## Ti5Al2C3 in R-3m, In substituting for Al, 25% In
SCAN results
density of states within about 0.4 eV of the Fermi level: 0.325 states/eV per atom

## AgGa2Se4 in P-42m, Cu substituting for Ag, 1 in 4
vdW-DF3-opt2 results
density of states within about 0.4 eV of the Fermi level: 0.438 states/eV per atom

## Sc4Sb3Te in Cmmm, Y substituting for Sc (next to 5 Sb and 1 Te), 1 in 16
r²SCAN results
density of states within about 0.4 eV of the Fermi level: 0.341 states/eV per atom

## Pd₄TiV in C2/m
PBEsol results
remark: doubtful: it relaxed to a cell whose proportions differ from the given one's by over 8%
density of states within about 0.4 eV of the Fermi level: 0.838 states/eV per atom
energy of mixing from VPd2 and TiPd2 in the Immm structure: 8.346 meV/atom

## InLa₂Pd₄Si₃ in P4̄m2, substitutional platinum on the palladium site (site 3 of 3), 1 in 16
HSE06 results
density of states within about 0.4 eV of the Fermi level: 0.441 states/eV per atom

## BiCu₂Pd₉ in P4/mmm, substitutional platinum on the palladium site (site 2 of 4), 1 in 18
PBEsol results
density of states within about 0.4 eV of the Fermi level: 0.847 states/eV per atom

## β-ZrSi in Cmcm, Mn substituting for Si, 1 in 12
r²SCAN+rVV10 results
density of states within about 0.4 eV of the Fermi level: 0.393 states/eV per atom
spin polarisation near the Fermi level: 0.99 %
net spin moment of the cell: 3.708 μB
largest spin moment on one atom: 3.440 μB

## Co₃Si₅Zr₂ in C2/c, neutral silicon-on-cobalt antisite (5-fold site), 40-atom cell
WC results
density of states within about 0.4 eV of the Fermi level: 0.367 states/eV per atom
net spin moment of the cell: 0.002 μB
largest spin moment on one atom: 0.001 μB

## AlCo₂Mn in Fm3̄m
PBEsol results
remark: doubtful: two programs disagree under PBEsol
density of states within about 0.4 eV of the Fermi level: 0.710 states/eV per atom

## AlAuPd₄ in C2/m
LDA results
density of states within about 0.4 eV of the Fermi level: 0.563 states/eV per atom

## L12 Pt₃Sn in Pm3̄m, substitutional germanium on the tin site, 1 in 8
HSE06 results
density of states within about 0.4 eV of the Fermi level: 0.248 states/eV per atom

## Bi₂Pd₆SbSr₃ in P3̄m1
GAM results
density of states within about 0.4 eV of the Fermi level: 0.339 states/eV per atom

## ZrCuAl in Imma
PBEsol results
density of states within about 0.4 eV of the Fermi level: 0.950 states/eV per atom

## GaMg₃ in P6̄m2
MS0 results
remark: doubtful
density of states within about 0.4 eV of the Fermi level: 0.402 states/eV per atom

## C₄Ge₂Si₅Sn in Pmm2, neutral vacant silicon site (site 5 of 5), 48-atom cell
GFN1-xTB (tight binding) results
density of states within about 0.4 eV of the Fermi level: 0.068 states/eV per atom

## CuPd₂Sn in P4/mmm, neutral palladium-on-tin antisite, 32-atom cell
vdW-DF-cx results
density of states within about 0.4 eV of the Fermi level: 0.343 states/eV per atom

## Pt2PdSe6 in P-31m
rVV10 results
density of states within about 0.4 eV of the Fermi level: 0.321 states/eV per atom

## In2AlN2P in Pm, Si substituting for P (next to 4 In), 1 in 4
r²SCAN+SOC results
density of states within about 0.4 eV of the Fermi level: 0.076 states/eV per atom

## AgAuCu₂In₈ in I4/mmm
optB86b-vdW results
density of states within about 0.4 eV of the Fermi level: 0.360 states/eV per atom

## La₃Sn₂Zn₂ in Immm, neutral oxygen in an interstitial position, 35-atom cell
AM05 results
density of states within about 0.4 eV of the Fermi level: 0.808 states/eV per atom

## Ti3ZnCN in P-3m1, neutral B interstitial, 48-atom cell
HSE06 results
density of states within about 0.4 eV of the Fermi level: 0.321 states/eV per atom

## C₃Nb₂TaW in R3m, neutral vacant tantalum site, 28-atom cell
HSE06 results
density of states within about 0.4 eV of the Fermi level: 0.324 states/eV per atom

## InPd₂Th₂ in P4/mbm
vdW-DF2 results
density of states within about 0.4 eV of the Fermi level: 0.730 states/eV per atom

## Cu₄Zn₃ in R3̄, substitutional aluminum on the zinc site, 1 in 12
PBEsol results
density of states within about 0.4 eV of the Fermi level: 0.266 states/eV per atom